DFT results

GW (G0W0@PBEsol) predicts that Ga3Al3Sb2PAs3 (Cm) has a computed band gap of 1.3 eV.

HSE predicts that the (100) face of Zr2ZnN (Cmcm, #63) (4.9 Å film) has a D(E) averaged from about 0.2 eV below to about 0.2 eV above EF of 0.732 states/eV per atom.

HSE gives Ca2RuIrO6 (C2/m, #12) (remark: doubtful) a largest atomic spin magnetic moment of 1.584 Bohr magnetons.

r²SCAN gives PtAu2Cu4 (I4/mmm, #139) a D(E) averaged from about 0.4 eV below to about 0.4 eV above EF of 0.311 states/eV per atom.

GAM predicts that Cu2Ag3PdSn2 (Pm, #6) (remark: doubtful: it includes the strain energy of another functional's geometry) has a mixing enthalpy with respect to Pmm2 Cu3Ag3Sn2 and Pmm2 Ag3Pd3Sn2 of -12.20 meV/atom.

r²SCAN+D3(BJ) predicts that the point defect V_N^{0} (next to 3 Ge and 1 Si) in SnGe4SiN8 (F-43m, #216) (28-atom cell) has a computed largest energy gap near the Fermi level of 0.252 eV and a computed energy of the lowest unoccupied state relative to the highest occupied state of 0.000 eV.

optPBE-vdW gives the point defect Hg_Cu in Cu2B2S3Se (C2, #5) (1 in 8) (remark: doubtful: it includes the strain energy of another functional's geometry) a substitutional energy of 2.8 eV.

HSE predicts that the (001) face of ScAsSe (Pnma, #62) (18.1 Å film) has a CBM depth below vacuum of 4.5 eV.

HSE predicts that the point defect O_i^{0} in clinohedrite (CaH2ZnSiO5) (40-atom cell) has a largest atomic shift in the host crystal of 0.945 Å.

DFT-LDA gives W substituting for Mo in MoFeIr6 (P4/mmm) (1 in 4) (remark: not the ground state) a D(E) averaged from about 0.4 eV below to about 0.4 eV above EF of 0.921 states/eV per atom, a spin polarization near EF of -2.71 %, a total magnetization of the cell of 12.26 Bohr magnetons and a largest atomic spin magnetic moment of 2.556 Bohr magnetons.

TM predicts that ScZrRh2 (Fm-3m, #225) (remark: doubtful: it includes the strain energy of another functional's geometry) has a formation enthalpy of -0.8 eV per atom.

HISS predicts that the (010) face of Cd4HgS4Te (Cm, #8) (8.4 Å film) (remark: doubtful: it includes the strain energy of another functional's geometry) has a surface energy γ of 0.3 J m-2.